* O dangling bond (backed by two Al) with F in place of the O near the interface of amorphous Al2O3 on monolayer WSe2, z = 1.3 Å into amorphous Al2O3, with z = 0 at interface 1: HSE06+D3(BJ) (remark: one site in one model; shallow levels aren't counted) charge state stable throughout the bandgap of single-layer WSe2 0.00 e